Relaxed structures from a DFT study of Cd on B's site at the B core of the 90° Shockley partial in BAs (F-43m)

They can include metastable forms and reference structures, such as a clean host or a free molecule. Learned potentials proposed many of the starting structures, and made any amorphous part.

The defect in the dipole's cell (As288B287Cd, charge +1), relaxed in r2SCAN:
576
Lattice="16.5858 -16.6472 0.0114 18.557 16.6472 -0.0169 0 0 13.5337" pbc="T T T"
As 17.313 -14.201 0.022
B 19.221 -13.484 0.02
As 13.287 -11.445 0.02
As 19.142 -11.416 0.014
B 15.238 -10.74 0.019
B 21.058 -10.691 0.008
As 9.289 -8.667 0.024
As 15.21 -8.66 0.016
As 21.037 -8.641 0.007
B 11.269 -7.968 0.008
B 17.167 -7.966 0.013
As 17.193 -5.891 0.013
As 22.992 -5.916 0.003
B 24.937 -5.263 0.019
B 13.294 -5.187 0.012
B 19.154 -5.201 0.009
B 7.264 -5.13 0.025
As 24.97 -3.211 0.03
As 13.389 -3.105 0.008
As 19.242 -3.128 0.009
As 6.949 -3.031 0.04
B 3.185 -2.418 0.029
B 15.389 -2.422 0.008
B 21.209 -2.448 0
Cd 9.311 -2.177 0.045
As 15.587 -0.347 0.018
B 0.967 0.359 0.03
B 17.569 0.35 0.002
B 6.626 0.508 0.038
As 17.798 2.422 0.007
As 29.993 2.376 0.018
As 12.062 2.517 0.014
B 25.824 3.019 0.038
B 19.787 3.119 0.006
B 31.933 3.126 0.012
B 13.999 3.159 0.004
As 25.851 5.14 0.02
As 14.073 5.213 0.006
As 19.891 5.195 0.007
B 16.018 5.895 0.005
B 21.874 5.879 0.011
B 27.841 5.853 0.009
As 10.251 7.974 -0.007
As 16.049 7.956 0.006
As 21.905 7.967 0.01
B 12.19 8.63 0.014
B 17.991 8.657 0.004
B 23.877 8.662 0.017
As 12.182 10.671 0.032
As 17.97 10.728 0.003
As 23.855 10.767 0.013
B 14.102 11.368 -0.003
B 19.907 11.434 0.004
As 19.815 13.512 0.004
B 15.933 14.177 -0.006
B 26.909 -2.585 0.11
As 2.963 -0.326 0.059
B 11.607 0.507 0.252
As 27.214 -0.589 0.414
B 9.938 0.499 0.914
As 29.486 -0.559 1.545
As 9.293 2.551 1.53
B 7.352 5.973 1.648
As 14.4 -14.216 1.712
B 16.325 -13.499 1.714
As 16.233 -11.429 1.709
As 22.022 -11.372 1.697
B 12.26 -10.788 1.711
B 18.167 -10.727 1.707
As 12.247 -8.681 1.71
As 18.139 -8.658 1.704
As 23.929 -8.644 1.68
B 8.297 -7.953 1.716
B 14.222 -7.977 1.711
B 20.08 -7.958 1.701
B 25.875 -8.008 1.695
As 25.876 -5.978 1.705
As 14.252 -5.885 1.714
As 20.103 -5.895 1.701
As 8.311 -5.82 1.715
B 10.353 -5.22 1.73
B 16.232 -5.198 1.708
B 22.052 -5.219 1.696
As 22.122 -3.152 1.697
As 16.324 -3.118 1.712
B 29.699 -2.586 1.697
B 24.071 -2.492 1.714
B 12.509 -2.402 1.746
B 18.306 -2.427 1.7
As 18.493 -0.353 1.69
As 24.242 -0.408 1.682
B 20.492 0.343 1.666
B 33.22 0.346 1.685
B 14.701 0.354 1.722
As 14.903 2.43 1.7
As 20.748 2.413 1.69
As 3.614 2.47 1.707
B 28.868 2.984 1.706
B 16.865 3.122 1.699
B 22.783 3.079 1.693
B 5.483 3.228 1.696
B 11.168 3.268 1.674
As 28.828 5.123 1.699
As 16.965 5.193 1.697
As 22.86 5.171 1.699
As 11.194 5.288 1.687
B 24.861 5.839 1.72
B 13.136 5.917 1.695
B 18.927 5.89 1.697
As 13.153 7.959 1.704
As 18.963 7.966 1.698
As 24.882 7.963 1.709
B 15.085 8.647 1.697
B 20.921 8.664 1.699
As 15.068 10.704 1.698
As 20.901 10.747 1.7
B 16.987 11.414 1.695
B 22.854 11.467 1.708
As 16.907 13.483 1.689
B 18.813 14.2 1.695
As 18.602 16.292 1.697
B 27.805 -5.325 1.754
As 27.8 -3.297 1.799
As 4.175 -3.091 1.751
B 6.104 -2.343 1.771
As 12.738 -0.312 1.761
B 3.937 0.395 1.763
As 26.738 2.316 1.778
As 10.553 -3.178 1.869
As 6 -0.233 1.852
B 26.196 0.284 1.94
As 9.844 -0.267 3.026
As 32.268 -0.386 3.344
B 23.309 0.306 3.344
B 30.228 0.309 3.317
B 8.332 3.281 3.252
As 8.323 5.304 3.313
As 17.319 -14.202 3.405
B 19.225 -13.484 3.408
As 13.282 -11.454 3.402
As 19.143 -11.42 3.399
B 15.236 -10.747 3.4
B 21.06 -10.708 3.395
As 9.286 -8.684 3.409
As 15.21 -8.667 3.4
As 21.036 -8.656 3.391
B 11.273 -7.999 3.421
B 17.167 -7.971 3.397
B 22.968 -7.979 3.378
As 11.299 -5.91 3.423
As 17.195 -5.896 3.397
As 22.977 -5.941 3.386
B 24.918 -5.32 3.39
B 13.288 -5.185 3.418
B 19.154 -5.201 3.392
B 7.309 -5.106 3.408
As 24.934 -3.3 3.396
As 30.635 -3.214 3.409
As 13.403 -3.087 3.449
As 19.241 -3.13 3.39
As 7.292 -2.971 3.394
B 3.153 -2.427 3.423
B 15.401 -2.417 3.427
B 21.2 -2.445 3.386
B 9.454 -2.333 3.359
As 21.358 -0.369 3.371
As 2.95 -0.335 3.414
As 15.57 -0.341 3.438
B 0.978 0.361 3.39
B 11.788 0.386 3.42
B 17.576 0.352 3.407
As 17.803 2.424 3.391
As 23.717 2.366 3.415
As 29.961 2.384 3.379
As 12.026 2.468 3.368
As 6.449 2.57 3.389
B 13.975 3.134 3.386
B 19.794 3.117 3.385
B 31.921 3.114 3.38
As 25.843 5.13 3.438
As 14.062 5.199 3.387
As 19.895 5.195 3.387
B 27.838 5.838 3.401
B 16.011 5.885 3.387
B 21.88 5.881 3.389
B 10.246 5.958 3.371
As 16.045 7.949 3.388
As 10.251 7.986 3.384
As 21.914 7.974 3.389
B 12.193 8.63 3.4
B 17.986 8.651 3.389
B 23.89 8.678 3.395
As 12.188 10.663 3.421
As 17.965 10.723 3.387
As 23.885 10.79 3.391
B 14.099 11.378 3.396
B 19.899 11.428 3.39
As 19.798 13.502 3.393
B 15.929 14.178 3.379
B 26.829 -2.596 3.507
B 25.813 3.009 3.479
B 6.906 0.571 3.678
As 26.515 -0.593 3.812
B 8.556 0.548 4.383
As 24.232 -0.565 4.928
As 9.182 2.513 4.919
B 33.21 0.344 5.047
B 7.363 5.956 5.03
As 14.385 -14.221 5.091
B 16.316 -13.508 5.094
As 16.229 -11.436 5.093
As 22.029 -11.382 5.089
B 12.287 -10.768 5.102
B 18.164 -10.734 5.09
As 12.268 -8.684 5.101
As 18.136 -8.665 5.088
As 23.935 -8.652 5.064
B 8.291 -7.966 5.099
B 14.233 -7.975 5.095
B 20.075 -7.967 5.082
B 25.873 -7.993 5.085
As 25.876 -5.961 5.095
As 14.264 -5.89 5.098
As 20.096 -5.909 5.083
As 8.294 -5.843 5.097
B 27.809 -5.311 5.123
B 16.242 -5.199 5.092
B 22.039 -5.242 5.077
B 10.287 -5.143 5.087
As 22.095 -3.192 5.077
As 4.212 -3.118 5.09
As 16.35 -3.122 5.099
As 10.303 -3.017 5.096
B 24.032 -2.579 5.073
B 29.657 -2.51 5.088
B 6.155 -2.368 5.086
B 12.366 -2.358 5.128
B 18.324 -2.426 5.089
As 18.506 -0.351 5.09
As 29.474 -0.415 5.056
B 20.483 0.349 5.071
B 3.831 0.377 5.115
B 14.586 0.368 5.137
As 14.887 2.435 5.087
As 20.735 2.419 5.083
As 3.623 2.465 5.085
B 16.861 3.12 5.08
B 22.752 3.1 5.085
B 28.949 3.085 5.099
B 5.506 3.221 5.086
B 11.123 3.169 5.051
As 11.173 5.228 5.059
As 16.963 5.193 5.08
As 22.849 5.183 5.086
As 28.878 5.173 5.089
B 13.118 5.893 5.078
B 18.927 5.886 5.079
B 24.846 5.86 5.105
As 13.145 7.943 5.087
As 18.963 7.962 5.079
As 24.873 7.968 5.092
B 15.082 8.633 5.079
B 20.921 8.657 5.081
As 15.07 10.687 5.079
As 20.901 10.739 5.079
B 16.986 11.413 5.078
B 22.852 11.447 5.081
As 16.908 13.486 5.076
B 18.815 14.199 5.08
As 18.615 16.291 5.059
As 27.797 -3.278 5.16
As 5.785 -0.284 5.159
As 12.503 -0.269 5.228
As 26.984 2.348 5.167
B 27.527 0.305 5.329
As 8.667 -0.276 6.395
B 9.14 -2.336 6.681
As 21.441 -0.377 6.727
As 32.345 -0.379 6.748
B 23.49 0.307 6.7
B 30.406 0.303 6.717
As 23.756 2.375 6.746
B 8.336 3.255 6.65
As 8.318 5.282 6.712
B 10.246 5.942 6.748
As 17.317 -14.205 6.787
B 19.226 -13.491 6.784
As 13.289 -11.456 6.79
As 19.146 -11.421 6.78
B 15.239 -10.745 6.787
B 21.061 -10.696 6.772
As 9.285 -8.677 6.792
As 15.214 -8.667 6.785
As 21.04 -8.645 6.773
B 11.265 -7.975 6.779
B 17.17 -7.97 6.781
B 22.978 -7.966 6.759
As 11.285 -5.866 6.766
As 17.2 -5.896 6.781
As 22.993 -5.918 6.77
B 24.937 -5.263 6.786
B 7.257 -5.168 6.787
B 13.281 -5.182 6.78
B 19.16 -5.201 6.776
As 24.97 -3.211 6.797
As 30.634 -3.229 6.763
As 7.188 -3.077 6.78
As 13.373 -3.093 6.778
As 19.256 -3.128 6.775
B 3.204 -2.426 6.794
B 15.386 -2.418 6.776
B 21.218 -2.448 6.767
As 2.969 -0.336 6.822
As 15.584 -0.342 6.784
B 0.97 0.355 6.794
B 6.731 0.4 6.826
B 17.568 0.352 6.768
As 17.797 2.424 6.774
As 29.991 2.374 6.786
As 6.479 2.493 6.763
As 12.064 2.548 6.783
B 25.824 3.017 6.805
B 19.786 3.119 6.772
B 31.934 3.119 6.78
B 14.001 3.174 6.771
As 25.849 5.137 6.787
As 14.076 5.223 6.773
As 19.89 5.194 6.774
B 27.84 5.847 6.777
B 16.019 5.9 6.771
B 21.873 5.878 6.778
As 10.251 7.972 6.758
As 16.051 7.96 6.773
As 21.905 7.964 6.776
B 12.189 8.632 6.78
B 17.992 8.658 6.771
B 23.875 8.659 6.783
As 12.181 10.671 6.798
As 17.972 10.729 6.77
As 23.857 10.756 6.777
B 14.101 11.369 6.763
B 19.908 11.433 6.771
As 19.826 13.508 6.77
B 15.928 14.176 6.761
B 26.909 -2.586 6.877
B 11.61 0.564 7.047
As 27.213 -0.59 7.181
B 9.954 0.56 7.732
As 10.32 -3.002 8.332
As 29.485 -0.559 8.312
As 9.324 2.539 8.278
As 23.933 -8.651 8.445
B 10.292 -5.128 8.427
B 12.421 -2.355 8.445
As 24.243 -0.408 8.45
B 20.495 0.344 8.432
B 33.218 0.344 8.45
B 5.494 3.211 8.435
B 11.175 3.302 8.444
B 7.356 5.964 8.403
As 14.4 -14.219 8.478
B 16.324 -13.502 8.477
As 16.234 -11.431 8.475
As 22.028 -11.386 8.45
B 12.26 -10.793 8.476
B 18.168 -10.729 8.47
As 12.248 -8.686 8.469
As 18.141 -8.66 8.469
B 8.294 -7.957 8.485
B 14.223 -7.979 8.473
B 20.081 -7.958 8.465
B 25.875 -8.008 8.46
As 25.876 -5.979 8.472
As 14.254 -5.886 8.471
As 20.106 -5.896 8.466
As 8.295 -5.83 8.475
B 27.805 -5.325 8.522
B 16.236 -5.198 8.469
B 22.054 -5.219 8.463
As 22.126 -3.152 8.465
As 4.232 -3.099 8.49
As 16.342 -3.118 8.461
B 29.698 -2.586 8.465
B 24.074 -2.492 8.482
B 6.194 -2.36 8.507
B 18.318 -2.427 8.458
As 18.497 -0.353 8.453
As 12.74 -0.284 8.521
B 3.935 0.382 8.519
B 14.706 0.365 8.487
As 26.738 2.316 8.546
As 14.904 2.439 8.465
As 20.749 2.413 8.456
As 3.622 2.461 8.464
B 28.868 2.983 8.474
B 16.866 3.126 8.466
B 22.783 3.079 8.46
As 28.828 5.122 8.467
As 16.966 5.196 8.463
As 22.86 5.171 8.466
As 11.203 5.305 8.454
B 24.86 5.839 8.488
B 13.141 5.93 8.463
B 18.928 5.892 8.464
As 13.158 7.967 8.47
As 18.964 7.967 8.464
As 24.879 7.961 8.476
B 15.088 8.652 8.464
B 20.923 8.665 8.466
As 15.069 10.706 8.464
As 20.906 10.748 8.465
B 16.988 11.416 8.46
B 22.86 11.461 8.469
As 16.906 13.483 8.452
B 18.811 14.199 8.454
As 18.599 16.289 8.458
As 27.798 -3.297 8.567
As 5.994 -0.262 8.601
B 26.196 0.284 8.708
As 9.858 -0.23 9.756
B 9.447 -2.304 10.024
B 8.324 3.271 9.988
B 21.059 -10.707 10.147
B 22.969 -7.982 10.141
As 11.288 -5.861 10.13
As 13.409 -3.075 10.136
B 15.406 -2.413 10.145
As 21.359 -0.369 10.137
As 32.269 -0.386 10.11
B 23.309 0.307 10.112
B 30.229 0.309 10.084
As 29.961 2.384 10.146
As 12.029 2.48 10.13
As 6.431 2.583 10.139
B 31.921 3.114 10.146
As 8.325 5.304 10.079
B 10.248 5.962 10.14
As 19.802 13.502 10.141
B 15.93 14.178 10.144
As 17.316 -14.202 10.166
B 19.222 -13.482 10.162
As 13.282 -11.453 10.167
As 19.142 -11.419 10.159
B 15.236 -10.747 10.165
As 9.286 -8.673 10.173
As 15.21 -8.666 10.164
As 21.035 -8.656 10.152
B 11.267 -7.971 10.15
B 17.167 -7.97 10.16
As 17.195 -5.895 10.16
As 22.978 -5.942 10.152
B 24.919 -5.32 10.158
B 13.287 -5.17 10.158
B 19.154 -5.201 10.157
B 7.31 -5.094 10.175
As 24.934 -3.301 10.165
As 30.635 -3.213 10.175
As 19.241 -3.13 10.154
As 7.299 -2.958 10.181
B 3.158 -2.427 10.156
B 21.201 -2.445 10.152
As 2.937 -0.335 10.165
As 15.579 -0.339 10.194
B 0.97 0.36 10.15
B 11.796 0.4 10.197
B 17.581 0.354 10.17
As 17.805 2.425 10.156
As 23.718 2.367 10.182
B 25.814 3.012 10.247
B 13.979 3.139 10.155
B 19.796 3.118 10.152
As 25.844 5.134 10.205
As 14.065 5.204 10.153
As 19.896 5.197 10.154
B 27.84 5.844 10.169
B 16.013 5.888 10.155
B 21.881 5.883 10.156
As 10.251 7.989 10.152
As 16.046 7.951 10.154
As 21.915 7.976 10.156
B 12.194 8.631 10.167
B 17.987 8.653 10.155
B 23.892 8.682 10.163
As 12.188 10.664 10.188
As 17.967 10.724 10.153
As 23.887 10.795 10.158
B 14.1 11.378 10.163
B 19.901 11.428 10.152
B 26.829 -2.596 10.275
B 6.843 0.583 10.382
As 26.516 -0.593 10.58
B 8.485 0.57 11.017
As 10.511 -3.054 11.611
As 24.231 -0.565 11.695
As 9.185 2.588 11.695
As 22.017 -11.363 11.847
As 12.262 -8.661 11.85
As 23.934 -8.649 11.83
B 20.074 -7.967 11.847
As 20.093 -5.909 11.849
B 22.037 -5.242 11.843
B 10.322 -5.143 11.82
As 22.091 -3.192 11.845
As 4.166 -3.11 11.837
As 16.336 -3.12 11.848
B 24.029 -2.579 11.841
B 12.468 -2.374 11.819
B 18.315 -2.426 11.848
B 6.077 -2.337 11.838
As 29.476 -0.414 11.824
B 20.483 0.349 11.838
B 33.21 0.345 11.813
As 20.736 2.42 11.849
As 3.603 2.477 11.844
B 16.864 3.12 11.847
B 5.481 3.249 11.834
B 11.136 3.174 11.822
As 11.176 5.238 11.828
As 16.964 5.193 11.847
B 13.123 5.894 11.846
B 18.928 5.887 11.846
B 7.359 5.956 11.792
As 18.963 7.962 11.846
B 15.084 8.633 11.846
B 20.921 8.658 11.848
As 15.071 10.688 11.846
As 20.899 10.74 11.845
B 16.988 11.414 11.843
B 22.85 11.454 11.845
As 16.912 13.487 11.838
B 18.82 14.201 11.838
As 18.615 16.293 11.824
As 14.385 -14.219 11.857
B 16.316 -13.506 11.859
As 16.228 -11.433 11.859
B 12.284 -10.754 11.859
B 18.163 -10.732 11.854
As 18.134 -8.663 11.854
B 14.231 -7.966 11.854
B 25.873 -7.993 11.853
B 8.296 -7.944 11.869
As 25.876 -5.96 11.863
As 14.26 -5.881 11.85
As 8.307 -5.805 11.862
B 27.81 -5.311 11.891
B 16.238 -5.197 11.851
As 27.798 -3.278 11.928
B 29.659 -2.509 11.855
As 18.505 -0.351 11.856
As 5.731 -0.249 11.896
B 3.793 0.392 11.869
B 14.601 0.365 11.899
As 26.985 2.35 11.934
As 14.893 2.433 11.851
B 22.753 3.102 11.852
B 28.951 3.088 11.866
As 22.851 5.187 11.853
As 28.879 5.178 11.855
B 24.849 5.866 11.872
As 13.146 7.945 11.854
As 24.877 7.979 11.859
As 12.536 -0.284 11.973
B 27.528 0.306 12.096
As 8.501 0.099 13.018
B 8.313 3.274 13.431
B 22.977 -7.964 13.526
As 11.301 -5.863 13.531
As 30.637 -3.229 13.53
As 21.438 -0.377 13.495
As 32.348 -0.378 13.516
B 23.489 0.307 13.467
B 30.408 0.304 13.484
As 23.757 2.376 13.513
As 6.423 2.574 13.528
As 8.31 5.304 13.487
B 10.246 5.939 13.517
